When the reaction CpZrCl3* + AlCl2* → CpZrCl2* + AlCl3* on the Al-terminated ZrAl3(110) surface (D0_23 structure) is calculated with harmonic transition-state theory on RPBE//rev-vdW-DF2 (remark: no saddle was found on the path), the log10(kf/s⁻¹) at 200 °C, per site at unit coverages is 10.1, the log10(kf/s⁻¹) at 300 °C, per site at unit coverages is 10.6, the log10(kf/s⁻¹) at 400 °C, per site at unit coverages is 11.0 and the log10 of the reverse rate constant in s⁻¹ at 300 °C, per site at unit coverages is 5.8. When the step SiH4* + Cl* → SiH3* + HCl* on Si-terminated CoSi2(111) at a pre-existing Cl coverage of 9.9 per nm² (1.12 nm² cell) is calculated with harmonic transition-state theory on rev-vdW-DF2 (remark: this method missed its lab check on clean surfaces' barriers; the surface itself rearranges; the layer rearranges into a lower form than its reference; the layer has a lower arrangement that the search missed; the barrier may be too high, as the path starts above the reactants' lowest state; the layer rearranges into a higher form than its reference, and a lower one may exist; may include a further rebuilding of the surface), the log10(kf/s⁻¹) at 200 °C, per site at unit coverages is -17.8, the log10(kf/s⁻¹) at 300 °C, per site at unit coverages is -12.9 and the log10(kf/s⁻¹) at 400 °C, per site at unit coverages is -9.5. We ran harmonic transition-state theory on r2SCAN+rVV10//rev-vdW-DF2 on H2O2* → 2 OH* on Cl-precovered Rh(111) (6.0 Cl/nm²) (1.01 nm² cell) (remark: the same calculation in rev-vdW-DF2 missed its lab check on clean surfaces' barriers; an adsorbed state may be short-lived; the saddle has no imaginary mode on a rigid slab; the saddle is mainly another motion than the bond's breaking; the slab's lower magnetic state isn't used) and found that its lg(k_fwd/s⁻¹) at 200 °C is 10.4, its lg(k_fwd/s⁻¹) at 300 °C is 10.5 and its lg(k_fwd/s⁻¹) at 400 °C is 10.6. We ran harmonic transition-state theory on rev-vdW-DF2 on the reaction CH3CHCH* → CH2CHCH* + H* on Ir(100) (remark: this method missed its lab check on barriers) and found that its lg(k_fwd/s⁻¹) at 200 °C is 9.0, its lg(k_fwd/s⁻¹) at 300 °C is 9.6, its lg(k_fwd/s⁻¹) at 400 °C is 10.0 and its log10 of the reverse rate constant in s⁻¹ at 300 °C, per site at unit coverages is 3.7. We ran harmonic transition-state theory on optB88-vdW//rev-vdW-DF2 on the reaction Mo((CH3)3CN)2(N(CH3)2)2* → Mo(CH3C(CH2)(CH3)N)((CH3)3CN)(N(CH3)2)2* + H* on Si-terminated tetragonal MoSi2(112) precovered with 4.8 Cl per nm² (1.65 nm² cell) (remark: the same calculation in rev-vdW-DF2 missed its lab check on clean surfaces' barriers; the surface itself rearranges; the layer rearranges into a higher form than its reference, and a lower one may exist; may be too fast, as any rise to the separated fragments isn't counted) and found that its lg(k_fwd/s⁻¹) at 200 °C is -7.3, its lg(k_fwd/s⁻¹) at 300 °C is -3.7, its lg(k_fwd/s⁻¹) at 400 °C is -1.2 and its log10 of the probability of reaction per impinging gas molecule at 300 °C, provided the layer does not block it is -13.0. When the reaction Ti(cyclo[CCHCHCHCH])(CH3)2(Cp)* → Ti(CH3)2(Cp)* + cyclo[CCHCHCHCH]* on Si/Ti-terminated C54-TiSi2(131) (axes a < b < c) is calculated with harmonic transition-state theory on rev-vdW-DF2 (remark: this method missed its lab check on barriers; an adsorbate's ring lies on the surface, and has nearly left its metal), the lg(k_fwd/s⁻¹) at 200 °C is 4.1, the lg(k_fwd/s⁻¹) at 300 °C is 5.8 and the lg(k_fwd/s⁻¹) at 400 °C is 7.0. We ran harmonic transition-state theory on optB88-vdW//rev-vdW-DF2 on the reaction Ru(dmpd)2* → Ru(dmpd)* + dmpd* on Ru(0001) (dmpd: 2,4-dimethylpentadienyl) (remark: the same calculation in rev-vdW-DF2 missed its lab check on barriers; the path may rise further; only an estimate, as no saddle converged) and found that its lg(k_fwd/s⁻¹) at 200 °C is 9.7, its lg(k_fwd/s⁻¹) at 300 °C is 10.1, its lg(k_fwd/s⁻¹) at 400 °C is 10.4, its log10 of the reverse rate constant in s⁻¹ at 300 °C, per site at unit coverages is -14.3 and its log10 of the reactive sticking coefficient at 300 °C is 0.0. We ran harmonic transition-state theory on RPBE//rev-vdW-DF2 on the surface reaction Mo(C6H6)2_ads → Mo(C6H6)_ads + C6H6_ads on Mo(321) with a H precoverage of 10.8 × 10¹⁴ atoms/cm² (1.67 nm² cell) (remark: an adsorbate's ring lies on the surface, and has nearly left its metal; no saddle, and the path may rise further; may be too fast, as any rise to the separated fragments isn't counted) and found that its lg(k_fwd/s⁻¹) at 200 °C is 9.5, its lg(k_fwd/s⁻¹) at 300 °C is 10.1 and its lg(k_fwd/s⁻¹) at 400 °C is 10.6. We ran harmonic transition-state theory on rev-vdW-DF2 on AlF2I(ads) → AlF2(ads) + I(ads) on Al-terminated Ni2Al3(10-11) (remark: this method missed its lab check on barriers) and found that its lg(k_fwd/s⁻¹) at 200 °C is 10.1, its lg(k_fwd/s⁻¹) at 300 °C is 10.6, its lg(k_fwd/s⁻¹) at 400 °C is 10.9, its log10 of the reverse rate constant in s⁻¹ at 300 °C, per site at unit coverages is 10.3 and its log10 of the reactive sticking coefficient at 300 °C is 0.0. When the reaction PF* → F* + P* on Al/Ru-terminated RuAl(110) is calculated with harmonic transition-state theory on r2SCAN+rVV10//rev-vdW-DF2 (remark: the same calculation in rev-vdW-DF2 missed its lab check on barriers; the slab's lower magnetic state isn't used), the lg(k_fwd/s⁻¹) at 200 °C is 11.2, the lg(k_fwd/s⁻¹) at 300 °C is 11.4, the lg(k_fwd/s⁻¹) at 400 °C is 11.5 and the log10 of the reverse rate constant in s⁻¹ at 300 °C, per site at unit coverages is 6.3. When the reaction TaBr5* + H* → TaBr4* + HBr* on Si-terminated TaSi2(10-12) precovered with 13.8 H per nm² (1.53 nm² cell) is calculated with harmonic transition-state theory on rev-vdW-DF2 (remark: this method missed its lab check on clean surfaces' barriers; it may split as it lands; the surface itself rearranges; the barrier may be too high, as the path starts above the reactants' lowest state; the layer rearranges into a higher form than its reference, and a lower one may exist; may be too fast, as any rise to the separated fragments isn't counted), the log10(kf/s⁻¹) at 200 °C, per site at unit coverages is -1.9, the log10(kf/s⁻¹) at 300 °C, per site at unit coverages is 0.8 and the log10(kf/s⁻¹) at 400 °C, per site at unit coverages is 2.7. We ran harmonic transition-state theory on r2SCAN+rVV10//rev-vdW-DF2 on the reaction Al(hfac)I* → Al(hfac)* + I* on Al/Cu-terminated η2-CuAl(001) (axes b < c < a) (hfac: hexafluoroacetylacetonate) (remark: the same calculation in rev-vdW-DF2 missed its lab check on barriers) and found that its lg(k_fwd/s⁻¹) at 200 °C is 6.3, its lg(k_fwd/s⁻¹) at 300 °C is 7.4, its lg(k_fwd/s⁻¹) at 400 °C is 8.2 and its log10 of the reverse rate constant in s⁻¹ at 300 °C, per site at unit coverages is 11.6. We ran harmonic transition-state theory on RPBE//rev-vdW-DF2 on CH3CH2CH2(ads) → CH3CHCH2(ads) + H(ads) on Al/Cu-terminated θ-CuAl2(101) and found that its lg(k_fwd/s⁻¹) at 200 °C is 0.3, its lg(k_fwd/s⁻¹) at 300 °C is 2.5, its lg(k_fwd/s⁻¹) at 400 °C is 4.0 and its log10 of the reverse rate constant in s⁻¹ at 300 °C, per site at unit coverages is 9.7. When SiCl2I2* dissociation to SiClI2* and Cl* on NiSi(010) with mixed Ni/Si termination (indexed with b < a < c) is calculated with harmonic transition-state theory on rev-vdW-DF2 (remark: this method missed its lab check on barriers; the path may rise further; only an estimate, as no saddle converged), the lg(k_fwd/s⁻¹) at 200 °C is 10.3, the lg(k_fwd/s⁻¹) at 300 °C is 10.6, the lg(k_fwd/s⁻¹) at 400 °C is 10.8, the log10 of the reverse rate constant in s⁻¹ at 300 °C, per site at unit coverages is -1.0 and the log10 of the reactive sticking coefficient at 300 °C is 0.0. When the reaction Hf(HI)NI* → HfNI* + HI* on Hf/N-terminated HfN(100) is calculated with harmonic transition-state theory on rev-vdW-DF2 (remark: this method missed its lab check on barriers; a lower path, on which other bonds change too, may exist; freeing the products takes more than this barrier; the saddle is mainly another motion than the bond's breaking; a reactant or product has no intact minimum), the lg(k_fwd/s⁻¹) at 200 °C is 8.7, the lg(k_fwd/s⁻¹) at 300 °C is 9.4 and the lg(k_fwd/s⁻¹) at 400 °C is 9.8. We ran harmonic transition-state theory on optB88-vdW//rev-vdW-DF2 on the reaction SiCl4* → SiCl3* + Cl* on Co/Si-terminated CoSi(100) precovered with 3.4 CO per nm² (1.17 nm² cell) (remark: the same calculation in rev-vdW-DF2 missed its lab check on clean surfaces' barriers; DFT didn't follow the whole path; may be too fast, as any rise to the separated fragments isn't counted) and found that its lg(k_fwd/s⁻¹) at 200 °C is 7.0, its lg(k_fwd/s⁻¹) at 300 °C is 8.0 and its lg(k_fwd/s⁻¹) at 400 °C is 8.7. We ran harmonic transition-state theory on optB88-vdW//rev-vdW-DF2 on the reaction Co(tmeda)Cl* + Al(CH3)3Cl* → Co(tmeda)(CH3)Cl* + Al(CH3)2Cl* on Co(0001) (tmeda: tetramethylethylenediamine) (remark: the same calculation in rev-vdW-DF2 missed its lab check on barriers; a pose with a barely broken bond is lower; a bond is so stretched that an adsorbate may be little more than its pieces; the barrier may be far too high, as the path may not begin at the reactant's lowest pose; the path's real top is probably higher; only an estimate, as no saddle converged; a reactant or product has no intact minimum) and found that its log10(kf/s⁻¹) at 200 °C, per site at unit coverages is -0.1, its log10(kf/s⁻¹) at 300 °C, per site at unit coverages is 1.9 and its log10(kf/s⁻¹) at 400 °C, per site at unit coverages is 3.3. When the reaction HF* → F* + H* on Ru/Si-terminated CsCl-type RuSi(110) precovered with 14.4 F per nm² (0.97 nm² cell) is calculated with harmonic transition-state theory on RPBE//rev-vdW-DF2 (remark: the surface itself rearranges; the layer rearranges into a lower form than its reference; an adsorbed state may be short-lived; the layer has a lower arrangement that the search missed; counts from the reactant's rearranged layer; the search may have missed a lower arrangement of the layer; may include a further rebuilding of the surface; the layer is metastable; the reactant is unbound in this method, so this means little), the lg(k_fwd/s⁻¹) at 200 °C is -1.9, the lg(k_fwd/s⁻¹) at 300 °C is 0.7 and the lg(k_fwd/s⁻¹) at 400 °C is 2.6. When dissociation of adsorbed SiH3CH3 into SiH2CH3* and H* on Si-terminated NiSi2(111) bearing 5.2 CH3 per nm² (1.15 nm² cell) is calculated with harmonic transition-state theory on rev-vdW-DF2 (remark: this method missed its lab check on clean surfaces' barriers), the lg(k_fwd/s⁻¹) at 200 °C is 2.8, the lg(k_fwd/s⁻¹) at 300 °C is 4.3, the lg(k_fwd/s⁻¹) at 400 °C is 5.4, the log10 of the reverse rate constant in s⁻¹ at 300 °C, per site at unit coverages is 1.9 and the log10 of the probability of reaction per impinging gas molecule at 300 °C, provided the layer does not block it is -8.5. When the reaction Ni(dmap)2* → Ni(CH3N(CH3)CH2C(CH3)O)(dmap)* + H* on Al/Ni-terminated NiAl(110) precovered with 1.8 CH3CH(CH2)CH3 per nm² (1.64 nm² cell, dmap: 1-dimethylamino-2-propoxide) is calculated with harmonic transition-state theory on r2SCAN+rVV10//rev-vdW-DF2 (remark: the same calculation in rev-vdW-DF2 missed its lab check on clean surfaces' barriers; the barrier may be far too high, as the path may not begin at the reactant's lowest pose; may be too fast, as any rise to the separated fragments isn't counted), the lg(k_fwd/s⁻¹) at 200 °C is -1.1, the lg(k_fwd/s⁻¹) at 300 °C is 1.3 and the lg(k_fwd/s⁻¹) at 400 °C is 3.1. When the reaction CH3CH2CH3* → CH3CH2CH2* + H* on Si-terminated ZrSi2(021) (axes c < a < b) is calculated with harmonic transition-state theory on optB88-vdW//rev-vdW-DF2 (remark: the same calculation in rev-vdW-DF2 missed its lab check on barriers; the barrier may be too low, as DFT didn't follow the whole path), the lg(k_fwd/s⁻¹) at 200 °C is -1.1, the lg(k_fwd/s⁻¹) at 300 °C is 1.1, the lg(k_fwd/s⁻¹) at 400 °C is 2.7, the log10 of the reverse rate constant in s⁻¹ at 300 °C, per site at unit coverages is -4.3 and the log10 of the reactive sticking coefficient at 300 °C is -11.1. We ran harmonic transition-state theory on rev-vdW-DF2 on the reaction SiBr3* → SiBr2* + Br* on Sc/Si-terminated ScSi(010) (axes c < a < b) (remark: this method missed its lab check on barriers; further bonds break past the saddle) and found that its lg(k_fwd/s⁻¹) at 200 °C is 12.0, its lg(k_fwd/s⁻¹) at 300 °C is 12.1, its lg(k_fwd/s⁻¹) at 400 °C is 12.1 and its log10 of the reverse rate constant in s⁻¹ at 300 °C, per site at unit coverages is 0.0. We ran harmonic transition-state theory on rev-vdW-DF2 on the reaction TaH2(NH3)Cp2* → TaH2Cp2* + NH3* on N-terminated ε-TaN(10-11) (remark: this method missed its lab check on barriers; an adsorbate's ring lies on the surface, and has nearly left its metal) and found that its lg(k_fwd/s⁻¹) at 200 °C is 8.1, its lg(k_fwd/s⁻¹) at 300 °C is 9.4, its lg(k_fwd/s⁻¹) at 400 °C is 10.3 and its log10 of the reverse rate constant in s⁻¹ at 300 °C, per site at unit coverages is -3.7. When the surface reaction AlH(ads) → Al(ads) + H(ads) on Pt(111) is calculated with harmonic transition-state theory on r2SCAN+rVV10//rev-vdW-DF2 (remark: the same calculation in rev-vdW-DF2 missed its lab check on barriers; no saddle, as the path falls straight to the products), the lg(k_fwd/s⁻¹) at 200 °C is 11.3, the lg(k_fwd/s⁻¹) at 300 °C is 11.7, the lg(k_fwd/s⁻¹) at 400 °C is 12.0 and the log10 of the reverse rate constant in s⁻¹ at 300 °C, per site at unit coverages is 11.0.